PuIr2 [Fd-3m], Zr substituting for Pu, 1 in 8
functional: DFT (LDA)
remark: doubtful: it includes the strain energy of another functional's geometry
substitution energy E_sub: -0.03 eV

orthorhombic Ga2Al2P3Sb [Amm2, No. 38], tin replacing antimony, 1 in 4
functional: N12
computed HOMO-LUMO energy gap ΔEHL: 0.000 eV